Q: What does MS2 give for SrMgAl2Si2 (P-3m1) (remark: doubtful: it includes the strain energy of another functional's geometry)?
A: The mixing energy relative to SrMgSi4 and SrMgAl4 in the P6/mmm structure is -118.3 meV per atom.

Q: What does DFT-r2SCAN give for SrMgAl3Si (P3m1) (remark: doubtful)?
A: The mixing energy relative to SrMgSi4 and SrMgAl4 in the P6/mmm structure is -50.93 meV per atom.